How well do first-principles methods describe cubic CsGeCl3 (Pm-3m)?

Lattice constant a. In the lab it is 5.475 Å (cubic, 448 K). Calculations give 5.339 Å with PBE, 5.266 Å with r2SCAN and 5.202 Å with PBEsol.